First-principles data

bare amorphous Al2O3, surface Al atom (bonded to 4 O, and to Cl of the adsorbate; 1.0 Å below the adsorbate-free surface's top heavy atom) beside reacted SiCl4 (split into Cl2Si (on O) and 2 × Cl (on Al)), coverage 0.90 per nm²
functional: r2SCAN on r2SCAN+rVV10 geometries
remark: one small patch, and a learned potential made the glass; other products may be lower
Bader atomic charge q(Al) in the electronic ground state: 2.48 e
Bader charge on core-ionised Al, counting the hole's positive charge: 2.87 e